According to r²SCAN ΔSCF, Ir at the Ga position (IrGa) in CuAu-I ordered In0.5Ga0.5As (space group P-4m2) (In and Ga in alternate (001) planes (the real alloy is mostly random), charge +2, atom: As with 1 Ir at 2.37 Å, 1 Ga at 2.56 Å and 2 In at 2.70 Å, 2.4 Å from the defect) (remark: such values missed their lab check; one k-point can split like atoms by about 0.3 eV) has an initial-state As 3d binding-energy shift with respect to the pristine crystal of 0.88 eV.